First-principles data

With r2SCAN+rVV10, we obtain for O3SnTi in P2_1/m an average distance from Sn to its 3 nearest neighbors of 2.198 angstrom.

Calculations on Rb4SnGe3Sb2Bi2 in Cm with PBEsol yield an average distance from Sn to its 3 nearest neighbors of 2.933 angstrom and an average distance from Ge to its 3 nearest neighbors of 2.785 angstrom.

With PBEsol, we obtain for Au4Bi4SiSn in Pm an average distance from Sn to its 3 nearest neighbors of 2.743 angstrom and an average distance from Si to its 3 nearest neighbors of 2.467 angstrom.